Simulation summary

compound & method & remark & result \\
\hline
Pt adatom on W(110) & DFT-PBEsol & the same calculation in r2SCAN+rVV10 missed its lab check on barriers & lowest hopping diffusion barrier 0.636 eV \\
lone Cu adatom on a double pseudomorphic Ni layer supported on Cu(100) & RPBE & not checked against measurements; the added element's arrangement is assumed & lowest hopping diffusion barrier 0.528 eV; Ea (exchange mechanism, adatom with surface atom) 0.913 eV \\
N adatom on Mo(110) & DFT-PBEsol & the same calculation in r2SCAN+rVV10 missed its lab check on barriers & lowest hopping diffusion barrier 0.793 eV \\
a single Mo adatom on Ru(0001) under 1.5% of biaxial tension & r2SCAN+rVV10 & not checked against measurements & lowest hopping diffusion barrier 0.585 eV \\
a single Co adatom on Co(0001) with Si in a quarter of its top layer & r2SCAN+rVV10 & not checked against measurements; the added element's arrangement is assumed & lowest hopping diffusion barrier 0.134 eV \\
single Cu adatom on a coherently strained Nb bilayer on a substrate of Ta(110) & DFT-PBEsol & not checked against measurements; the added element's arrangement is assumed & lowest hopping diffusion barrier 0.283 eV \\
single Zr adatom on clean Si(100)-p(2×2) with buckled dimers & HSE06//r2SCAN+rVV10 & the same calculation in r2SCAN+rVV10 missed its lab check on barriers; the program warned about an electronic state; assumes that the spin changes freely along the path & lowest hopping diffusion barrier 1.877 eV \\
a single Cu adatom on bare CoSi2(111), ending in a Si-Co-Si trilayer & RPBE & the same calculation in r2SCAN+rVV10 missed its lab check on barriers & lowest hopping diffusion barrier 0.908 eV \\